Computed values

PBEsol on r²SCAN+rVV10 geometries run on slab model of the monoclinic HfO2 (010) surface (P21/c, free-standing, 6 cation layers), with 2 × (O replaced by NH) on each face per 26 Å² cell (remark: not checked against measurements; sensitive to the arrangement of H) finished: vacuum-level difference ΔE_vac between the two sides (absolute value) = 0.00 eV
LDA on r²SCAN+rVV10 geometries run on slab model of the monoclinic ZrO2 (111) surface (P21/c, free-standing, 5 cation layers), with 4 H2O taken up on each face per 49 Å² cell (remark: not checked against measurements; sensitive to the arrangement of H) finished: vacuum-level difference ΔE_vac between the two sides (absolute value) = 0.00 eV
HSE06 on r²SCAN+rVV10 geometries run on slab model of the monoclinic Hf0.5Zr0.5O2 (010) surface (P21/c, free-standing, 6 cation layers), Hf and Zr in alternate planes, with 1 NH3 taken up on each face per 27 Å² cell (remark: not checked against measurements; sensitive to the arrangement of H) finished: vacuum-level difference ΔE_vac between the two sides (absolute value) = 0.05 eV, ionisation energy minus that of the adsorbate-free film (taken from the bulk valence band edge, mean of both sides) = -1.55 eV